Calculated properties

At the r2SCAN level, a Ga atom (bonded to 4 O; 3.08 Å from the defect) at an O vacancy holding one H (charge -1; as H on metal; the missing O was bonded to 2 Ga and 1 Zn; nearest metals Zn at 1.9 Å, Ga at 2.0 Å, Ga at 2.7 Å, Ga at 3.2 Å and In at 3.4 Å) in In-Ga-Zn oxide (amorphous, 1:3:2 metal atomic ratio) (remark: such values missed their lab check; a learned potential made the glass; metals trap two of the electrons, and in HSE06 such forms are almost never as stable as charge +1) shows a quadrupole coupling C_Q of ⁷¹Ga of 28.6 MHz and a field-gradient asymmetry η of 0.17.

At the RPBE ΔSCF on r2SCAN+rVV10 geometries level, a surface Mo atom (bonded to 10 Mo, and to Cl of the adsorbate; 0.1 Å above the adsorbate-free surface's top heavy atom; one of 3 alike) beside intact adsorbed SiHCl3 on clean Mo(110) surface (coverage 0.89 per nm²) (remark: its lab check passed, but had no case like this; at best metastable, as a reacted form is lower) shows a core-level Mo 3d5/2 binding energy (from the Fermi level, calibrated to one measured line) of 227.71 eV and a core-level Mo 3d5/2 binding-energy shift (relative to the substrate's own line) of -0.18 eV.

According to scalar-relativistic r2SCAN, an isolated pair of neutral Ti and Ag atoms (lowest electronic state found, head-on collision, by centre-of-mass energy) (remark: not checked against measurements; r2SCAN's free Ti atom has a configuration that isn't the lowest in CCSD(T)) has a distance of closest approach (at 1 eV) of 1.926 Å, a distance of closest approach (at 3 eV) of 1.795 Å, a distance of closest approach (at 10 eV) of 1.568 Å, a distance of closest approach (at 30 eV) of 1.322 Å, a distance of closest approach (at 100 eV) of 1.049 Å and a distance of closest approach (at 300 eV) of 0.816 Å.

According to r2SCAN+rVV10, the reaction Ru(C6H6)(chd) → Ru(C6H6)* + chd (Ru(C6H6)(chd) = (benzene)(1,3-cyclohexadiene)ruthenium) on amorphous HfO$_{2}$ surface with an OH density of 6.7 nm⁻² (1.19 nm² cell) (remark: one patch of a glass that a learned potential made) has a length of the new Ru-O bond in the product of 2.38 Å.

At the RPBE on r2SCAN+rVV10 geometries level, a shorted MFM stack of WSi$_{2}$(110)/o-ZrO$_{2}$(001) (Pca21)/WSi$_{2}$(110) (8 cation planes thick, tetragonal WSi2 strained to fit the film, abrupt single-domain model, polarization counted from cubic fluorite) (remark: not checked against measurements; the electrode is strained by up to 7.2%) shows an out-of-plane electric field in the film (negative if it opposes the polarization) of 3.7 MV/cm.

According to transition-state theory on r2SCAN+rVV10, the reaction MoCl5 → MoCl5* (between the inhibitors) at a full inhibitor layer of acetic acid (bound by AcOH → C2H3O2* + ½ H2; 6.8 per nm²), less one molecule per cell, on clean Co(0001) surface (1.47 nm² cell, gas at 10 Pa) (remark: not checked against measurements; from a constrained structure, not a true saddle; other bonds change too; the adsorbed precursor is ionized, so this holds only at about one per cell; the inhibitors move aside, over an unknown barrier; the product can fall back, so it assumes a further step that takes 1 s; the top may be a constrained point on the way into the layer; with estimated vibrations) has a log10 of the net rate per site in s⁻¹, ignoring competing reactions (250 °C) of 4.1, a log10 of the net rate per site in s⁻¹, ignoring competing reactions (400 °C) of 4.1 and a log10 of the net rate per site in s⁻¹, ignoring competing reactions (550 °C) of 3.4.

According to RPBE//rev-vdW-DF2, the elementary step SiCl$_{2}$(CH$_{3}$)$_{2}$* + * → SiCl$_{2}$CH$_{3}$* + CH$_{3}$* on Ir(111) (remark: a lower path, on which other bonds change too, may exist; further bonds break past the saddle; the reactant is unbound in this method, so this means little) has an activation barrier from the adsorbed reactant of 1.60 eV.

According to r2SCAN on HSE06 geometries, the Mn$_\text{Ga}$ defect in IGZO (InGaZnO$_{4}$) [P2/m] (Ga and Zn ordered in rows, charge 0, spin 2, about Cs symmetry, nucleus: Ga with 5 O at 1.90 to 2.08 Å, 3.03 Å from the atom with the most spin) has a quadrupole coupling eQVzz/h of ⁶⁹Ga of 9.68 MHz and a net spin on the atom (in its Voronoi cell) of 0.005 electrons.

According to r2SCAN, orthorhombic Pca2_1 Hf$_{0.5}$Zr$_{0.5}$O$_{2}$ with La and Si on 12.5% and 6.25% of the cation sites and compensating V_O on 3.12% of the O sites (stress-free, one quasi-random Hf13Zr13La4Si2O62 cell, single domain, axis 1 the long one and 3 along the polarization as counted from fluorite) (remark: not checked against measurements; the polar phase is strongly distorted) has an elastic constant C44 of 57 GPa, an elastic constant C55 of 47 GPa and an elastic constant C66 of 53 GPa.

According to B2GP-PLYP-D3(BJ)//ωB97X-D3(BJ), the gas-phase ion-pair formation e⁻ + GaHMeCl → GaHMe⁺ + Cl⁻ + e⁻ (remark: not checked against measurements) has a thermochemical threshold energy at 0 K of 7.49 eV.

At the ωB97X-D3(BJ) level, gaseous AlMe2(OCH2CF3) (name: dimethyl(2,2,2-trifluoroethoxo)aluminium) shows a Al-C distance (center to ligand) of 1.940 Å, a Al-O distance of 1.722 Å, a C-Al-C angle of 126 degrees, a smallest C-Al-O angle of 116 degrees and a largest C-Al-O angle of 119 degrees.

At the ωB97M-V//ωB97X-D3(BJ) level, gaseous GeMeBr (name: bromo(methyl)germanium) shows a change in the cation's energy on relaxing from the neutral's geometry of -0.35 eV and a change in the anion's energy on relaxing from the neutral's geometry of -0.18 eV.

At the r2SCAN level, the O$_\text{i}$–As$_\text{Si}$ center in silicon-I (charge +1, Cs symmetry, atom: the defect's O, with 2 Si as neighbours) shows a single-atom (Einstein) wavenumber (stiffest axis, with all other atoms held) of 1029 cm-1, a single-atom (Einstein) wavenumber (middle axis, with all other atoms held) of 206 cm-1 and a single-atom (Einstein) wavenumber (softest axis, with all other atoms held) of 137 cm-1.

At the rev-vdW-DF2//r2SCAN+rVV10 level, the etch reaction 1/2 Y2O3(s) + 3 HCl(g) + TMEDA(g) → YCl3(TMEDA)(g) + 1.5 H2O(g) (TMEDA = tetramethylethylenediamine) of Y$_{2}$O$_{3}$ bulk phase [Ia-3] (remark: only r2SCAN+rVV10 has a lab check's verdict) shows an overall reaction energy per atom removed of -1.16 eV.

At the RPBE ΔSCF on r2SCAN+rVV10 geometries level, a C atom (in C6H18N3Sn; bonded to 3 H and N; one of 6 alike) of reacted Sn(NMe2)4 (split into C6H18N3Sn (on Ru) and C2H6N (on Ru)) on clean Ru(0001) surface (coverage 0.99 per nm²) (remark: its lab check passed, but had no case like this; other products may be lower) shows a core-level C 1s binding energy (from the Fermi level, calibrated to one measured line) of 285.27 eV.

According to transition-state theory on HSE06-D3(BJ)//r2SCAN+rVV10 with a CCSD(T) cluster correction, the reaction SiH2Cl2(g) → SiH2Cl* + Cl* (dissociative adsorption; SiH2Cl goes to the Ge atom and Cl to the Si atom) at two bonded surface atoms (bare Si and bare Ge) on otherwise H-covered Si(110) (1.25 nm² cell) (remark: r2SCAN+rVV10 missed its lab check on barriers) has a log10 of the rate of crossing the barrier in s⁻¹ (from the gas at 1 Torr, per free site, 400 °C) of 1.5, a log10 of the rate of crossing the barrier in s⁻¹ (from the gas at 1 Torr, per free site, 600 °C) of 1.4, a log10 of the rate of crossing the barrier in s⁻¹ (from the gas at 1 Torr, per free site, 800 °C) of 1.4, a log10 of the rate of crossing the barrier in s⁻¹ (from the gas at 1 Torr, per free site, 1000 °C) of 1.4, a log10 of the rate constant of crossing the barrier in s⁻¹ (from the adsorbed state, 400 °C) of 9.8 and a log10 of the rate constant of crossing the barrier in s⁻¹ (from the adsorbed state, 600 °C) of 10.2.

According to RPBE//r2SCAN+rVV10, the reaction HBr(g) → Br(surface) + 1/2 H2(g) on Br/NiAl(110) with 1.1 Br atoms nm⁻² adsorbed on the originally clean surface (0.92 nm² cell) (remark: r2SCAN+rVV10 missed its lab check) has a mean reaction energy (from zero up to this coverage) of -0.75 eV.

According to PBE0-D3(BJ)//ωB97X-D3(BJ), the gas-phase oxidative addition Ru(dmbd)(CO)2 + SiH2Cl2 → RuH(SiHCl2)(dmbd)(CO)2 (dmbd: 2,3-dimethylbutadiene) (remark: the same calculation in ωB97M-V missed its lab check on transition metals' reaction enthalpies; the bond is only partly broken in the product) has a reaction enthalpy at 298 K of -132.1 kJ/mol.

According to r2SCAN+rVV10, the reaction O-[C8H11O2Si]* + MoO2Cl2 → O-MoOCl2(O[C8H11O2Si])* at a full inhibitor layer of trimethoxy(phenyl)silane (bound by SiPh(OMe)3 + H* → SiC8H11O2* + CH4O; 2.1 per nm²) on amorphous SiO2 with 4.1 OH per nm² (1.45 nm² cell) (remark: one patch of a glass that a learned potential made; the slab has a lower form) has a Bader charge of the reacting Si atom at the transition state of 3.20 e and a Bader charge of the reacting Mo atom at the transition state of 2.60 e.

According to optB88-vdW//rev-vdW-DF2, Al(N(CH3)2)(C2H5)2 adsorbed on Al/Sc-terminated Al3Sc(111) (remark: the same calculation in rev-vdW-DF2 missed its lab check) has an adsorption energy (negative if bound) of -1.94 eV and a formation energy (against Al(s), CH4(g), NH3(g) and H2(g)) of 2.27 eV.

At the RPBE//rev-vdW-DF2 level, an adlayer of NO on the Al-terminated (100) surface of RuAl (1.07 nm² cell) (remark: not checked against measurements; at best metastable in rev-vdW-DF2) shows a mean adsorption energy per adsorbate (negative if bound) (3.7 per nm²) of -2.39 eV, a mean adsorption energy per adsorbate (negative if bound) (7.4 per nm²) of -2.16 eV and a mean adsorption energy per adsorbate (negative if bound) (8.4 per nm²) of -2.11 eV.

At the transition-state theory on rev-vdW-DF2//r2SCAN+rVV10 level, the reaction N-H* + WCl5 → N-WCl4* + HCl on a-Si$_{3}$N$_{4}$ surface bearing 4.3 NH$_{2}$ groups and 4.3 NH groups per nm² (1.16 nm² cell, gas at 10 Pa) (remark: this method missed its lab check on sticking probabilities; includes a surface proton's move; its edge-sharing tetrahedra may be unusually reactive; one patch of a glass that a learned potential made; other bonds change too; the slab has a lower form) shows a Arrhenius activation energy of the reaction from the adsorbed state (250 °C) of 0.73 eV and a log10 of the rate constant of the reaction from the adsorbed state in s⁻¹ (250 °C) of 6.0.

At the LC-ωPBE-D3(BJ)/SMD//B3LYP-D4 level, the aqueous cleavage of the Si-O bond of Si(OH)2-O in the ring Si(OH)2O(SiH2O)2 (a cluster model of strained SiO2) by acid hydrolysis with H3O⁺ (3 further explicit waters, etchant at 1 mol/L, associative path) (remark: this method missed its lab check; probably too high, as the hydronium must stay beside the bond) shows a Gibbs energy barrier at 25 °C (largest rise from the reactants or any minimum reached first) of 95.7 kJ/mol and a log10 of the Eyring rate per bond in s⁻¹ (25 °C, 1 mol/L of etchant) of -4.0.

According to HSE06, a Si DB backed by three C atoms near the 4H-SiC(1$\bar{1}$00)/SiO$_{2}$ interface (0.2 Å into the 4H-SiC from interface 1, total charge 0, reaction: Si• + H2 → Si-H + H) (remark: one path at one site in one model; the end was held apart, and is no minimum; a doubtful saddle; no saddle lies above both ends; this method missed its lab check) has a reverse barrier of 0.00 eV.